Hf3Te8Ti in P2/m, monoclinic was studied in r²SCAN+rVV10 (remark: doubtful: the average over energy may be far from the value at the Fermi level itself, and can even change the other way), where its electronic DOS in a window of about ±0.4 eV centered on the Fermi energy equals 0.274 states/eV per atom.

Within DFT-PBE, the neutral Bi_Se defect in a sheet of Bi2SeTe2 (periodic cell with 35 atoms) (remark: doubtful: the moment doesn't fit the electron count, so bands are partly filled on this k-mesh) is found to have a total spin moment ms of the cell of 0.500 Bohr magnetons and a max. atomic spin moment ms of 0.065 Bohr magnetons.

Within DFT (r2SCAN), Ge6NbTa2 (001) in C222, orthorhombic (6.8 Å thick) (remark: doubtful: it includes the strain energy of another functional's geometry) is found to have a surface formation energy of 1.97 J m⁻².

rhombohedral GaLaO3 was studied in DFT-PBEsol, where its formation energy from the elements equals -2.78 eV per atom.

Within LAK, Al2As5Ga2In in Cm, monoclinic is found to have a calculated band gap of 1.38 eV.

The neutral Ta_i defect in Se2TaTe2W in P3m1, trigonal (periodic cell with 24 atoms) was studied in revPBE (remark: doubtful: the cells may differ in a second way, such as a distortion that only some of them made, so their differences needn't come from the stated change), where its electronic DOS in a window of about ±0.4 eV centered on the Fermi energy equals 0.445 states/eV per atom.

Within DFT-PBEsol, the (100) surface of SrAl4 in I4/mmm (4.4 Å film) is found to have a surface formation energy of 0.96 J m⁻².

Within vdW-DF-C09, CoFe2Ni (110) in P4/mmm, tetragonal (3.4 Å thick) is found to have an electronic DOS in a window of about ±0.2 eV centered on the Fermi energy of 1.296 states/eV per atom, a spin polarization around the Fermi energy of -60.89 % and a max. atomic spin moment ms of 2.805 Bohr magnetons.

Within PBE+D3(BJ), N substituting for C in Ti2CO2 in I-4m2 (1 in 5) is found to have a length of lattice vector a of 3.264 Å, a cell parameter along the c axis of 11.52 Å, an average distance from the dopant site to its 4 nearest neighbors of 2.011 Å and a ΔV_atom/V_atom of -2.259 %.

The (10-11) surface of AlB2-type NbB2 in P6/mmm (16.6 Å film) was studied in DFT (r2SCAN), where its WF equals 4.36 eV. When NbB2 (P6/mmm) is measured, the work function is 3.65 eV (probably effective work function, type uncertain, thermionic emission).

Within DFT-PBE, Cl substituting for O in beta-TaNO in P21/c (1 in 8) is found to have a length of lattice vector a of 5.104 Å, a b of 5.125 Å, a cell parameter along the c axis of 5.280 Å, an average distance from the dopant site to its 3 nearest neighbors of 2.376 Å and a ΔV_atom/V_atom of 4.111 %.

An atomically thin sheet of FeS in P4/nmm, tetragonal (2-layer-thick film) was studied in PBE+D3(BJ) (remark: doubtful), where its electronic DOS in a window of about ±0.2 eV centered on the Fermi energy equals 0.510 states/eV per atom.

HfSi4Ti3 in Pm, monoclinic was studied in DFT-PBEsol, where its length of lattice vector a equals 6.558 Å, its b equals 3.657 Å, its cell parameter along the c axis equals 10.06 Å and its conventional unit cell angle β equals 90.06 degrees.

Within DFT-PBE, Al3Ga2InN6 in Cm, monoclinic is found to have a volume per atom of 11.8 Å³ per atom.

cubic F6K2Si (110) in Fm-3m, cubic (8.6 Å thick) was studied in DFT-PBE, where its ionisation energy equals 8.08 eV.

GeN4Si2 (010) in P21/m, monoclinic (4.5 Å thick) was studied in PET-OMAD-S (machine-learned potential), where its surface formation energy equals 2.66 J m⁻².